First-principles data

Crystal	Symmetry	System	Functional	Remark	Result
Si(100)-(2×1), with one Cl on each dimer atom	-	etch step Cl(g) → Cl (on its neighbour Si), with none of the surface's bonds parted (the first reaction of Cl• near the Si-Si back bond of (*Si)2(*SiCl)SiCl; doped with As; As in place of a subsurface Si, two bonds from the site), 1.18 nm² cell	r2SCAN+rVV10	the product is barely a minimum	bond length of the newly formed Si–Cl bond in the product state 2.30 Å
a free-standing (001) film of 6 cation layers cut from antipolar orthorhombic (Pbca) ZrO2	-	indexed on a 10.1 × 5.3 × 5.1 Å cell, bare, doped with 1 Ge for Zr per 53 Å² cell, dopants in the outermost cation layer	r2SCAN+rVV10	not checked against measurements; the k-mesh can miss a band edge	ionization energy (IE) on the side nearer the dopant atoms 7.27 eV; ionisation potential of the surface furthest from the dopants 6.98 eV; χ (dopant-side surface) 3.40 eV; electron affinity χ on the far side of the film 3.10 eV; calculated electronic band gap (counting any surface states) 3.87 eV
first intermediate in the aqueous cleavage of the Si-O bond of Si(OH)2-O in the ring Si(OH)2O(SiH2O)3 (a cluster model of SiO2) by H3PO4 with H3O⁺	-	3 further explicit waters, etchant at 1 mol/L, its parts already together, associative path; at this point: adduct	ωB97M-V/SMD//B3LYP-D4	-	Wiberg bond index of the Si–O bond to the leaving group 0.70; net atomic charge of the silicon centre from intrinsic atomic orbitals 1.90 e; IAO charge on the leaving O -1.01 e
clean (111) surface of platinum	-	Cl atom (bonded to Mo, and to Pt of the surface; Cl-Mo 2.37 Å, Cl-surface Pt 2.53 Å) of intact adsorbed MoO2Cl2, θ = 0.94 nm⁻²	PBEsol ΔSCF on r2SCAN+rVV10 geometries	not checked against measurements; partly dissociated, with a bond stretched by over 18%	Cl 2p3/2 binding energy shift relative to Cl bonded to Mo in gas-phase MoO2Cl2 (work function of the adsorbate-free surface added) -2.49 eV
LuCu2	Imma	J ⟂ [100] within the (011) surface plane, single crystal, Fuchs-Sondheimer-type diffuse surfaces with p = 0	r2SCAN + a Boltzmann size-effect model	not checked against measurements; its bulk resistivity comes from a calculation that missed its lab check	resistivity of a 5 nm wide square wire at 295 K 52.5 μΩ-cm; resistivity of a 10 nm wide square wire at 295 K 38.3 μΩ-cm; resistivity of a 20 nm wide square wire at 295 K 30.9 μΩ-cm
SiH3 adsorbed on Si-terminated PtSi(011) (axes b < a < c) precovered with 3.8 CH2CHCH2 per nm²	-	surface cell area 1.58 nm²	rev-vdW-DF2	this method missed its lab check on clean surfaces	formation energy w.r.t. SiH4(g) + H2(g) -0.51 eV; adsorption energy relative to that on the clean surface (positive = destabilized) 0.39 eV
HfSiO4	I41/amd	N on O's site next to P on Si's site, charge +1, spin 1/2, about Cs symmetry, nucleus: Si with 4 O at 1.62 to 1.63 Å, 4.05 Å from the atom with the most spin	PBEsol on HSE06 geometries	the isotropic part lacks core polarization	²⁹Si isotropic hf coupling (Axx + Ayy + Azz)/3 1.05 MHz; anisotropic ²⁹Si hyperfine constant b (A∥ = a + 2b) -0.17 MHz
monolayer of WSe2	-	one impact of a neutral 25 eV Ar atom, incident along the normal, aimed at a point 0.1 Å from the highest atom, which is Se, on a line that passes 0.10 Å from Se at the top and 1.81 Å from W 1.7 Å below the top, slab at 0 K, at the moment of the greatest force on the projectile	PBEsol on r2SCAN geometries	not checked against measurements; one trajectory, not a mean	PE vs. resting slab + distant projectile 16.61 eV
clean InAs(110) surface	-	surface As atom (bonded to 3 In, and to Si of the adsorbate; 0.4 Å below the adsorbate-free surface's top heavy atom) beside the adsorbed product of the step SiH3(NiPr2) → SiH3* + NiPr2*, θ = 0.64 nm⁻²	r2SCAN ΔSCF on r2SCAN+rVV10 geometries	its lab check passed, but had no case like this; its calibration, in a metal, may not carry over; the product may have lower forms	As 3d5/2 core-level binding energy (CLBE, from the surface's pre-adsorption vacuum level, aligned to one measured peak) 45.70 eV
Al(CH3)3 adsorbed on the Al-terminated (110) face of Al3Ta after preadsorption of 8.6 CH3 species per nm²	-	surface cell area 1.4 nm²	optB88-vdW//rev-vdW-DF2	the same calculation in rev-vdW-DF2 missed its lab check on clean surfaces; an adsorbed state may be short-lived; it may split as it lands; the layer has a lower arrangement that the search missed	adsorption energy E_ads (negative = bound) -0.65 eV
amorphous indium gallium zinc oxide with an atomic ratio of In:Ga:Zn = 2:3:1	-	O atom (bonded to 1 In and 2 Ga; 3.34 Å from the defect) at interstitial H (charge +1; as a hydroxyl; nearest metals Ga at 2.4 Å, Ga at 2.7 Å, Ga at 2.7 Å, Ga at 3.4 Å and In at 3.5 Å)	LAK on r2SCAN geometries	such values missed their lab check; a learned potential made the glass	NQCC C_Q for ¹⁷O 5.66 MHz
monoclinic hafnium oxide	P2_1/c	C_O–Li_i, charge state +1, at the O site coordinated by 4 Hf at 2.14–2.25 Å	DFT (r2SCAN)	such values missed their lab check, which had only other elements; the frozen core may make Hf's shifts 10 to 20% too large	initial-state Hf 4f core-level binding energy shift relative to the pristine crystal for an atom 2.1 Å from the defect center -0.30 eV; initial-state Hf 4f core-level binding energy shift relative to the pristine crystal for an atom 2.2 Å from the defect center -0.37 eV; initial-state Hf 4f core-level binding energy shift relative to the pristine crystal for an atom 2.3 Å from the defect center 0.20 eV; initial-state Hf 4f core-level binding energy shift relative to the pristine crystal for an atom 3.4 Å from the defect center 0.02 eV; initial-state Hf 4f core-level binding energy shift relative to the pristine crystal for an atom 3.5 Å from the defect center 0.14 eV; initial-state Hf 4f core-level binding energy shift relative to the pristine crystal for an atom 3.7 Å from the defect center 0.23 eV